Computed values

* ScMo3B8(011) surface (No. 69): DFT-r2SCAN work function 4.0 eV
* Be4Si3BC3N(10-10) surface (No. 186): DFT-r2SCAN work function 3.8 eV
* δ-Ni2Al3(0001) surface (No. 164), spin-restricted: DFT-r2SCAN work function 4.4 eV
* LiScNiGe(210) surface (No. 216), spin-restricted: r²SCAN+rVV10 work function 3.3 eV
* ScMnCo (Imma), (103) surface: DFT-r2SCAN work function 3.6 eV
* KTh2Ga2Ge2N2(0001) surface (No. 166): r²SCAN+rVV10 work function 2.0 eV
* La2Tm3Ru2(111) surface (No. 2): DFT-r2SCAN work function 2.5 eV
* Ti2GeSeS4(100) surface (No. 11): DFT-r2SCAN work function 5.4 eV
* ZrTa3N6(30-1) surface (No. 11): DFT-r2SCAN work function 4.7 eV
* LiRh2Al(331) surface (No. 225): DFT-r2SCAN work function 4.1 eV
* KZr2N2Se2(01-18) surface (No. 166): DFT-r2SCAN work function 5.0 eV
* Ni2TiIn(331) surface (No. 225), spin-restricted: DFT-r2SCAN work function 4.0 eV
* Ti2Ir3Zn(11-2) surface (No. 12): DFT-PBEsol work function 4.8 eV
* ZrAgZn (P63/mmc), (10-12) surface: DFT-r2SCAN work function 4.0 eV
* Rh2Ir2Si3As (P21/c), (100) surface: DFT-r2SCAN work function 5.0 eV
* Ni2Ge(10-11) surface (No. 189), spin-restricted: DFT-PBEsol work function 4.7 eV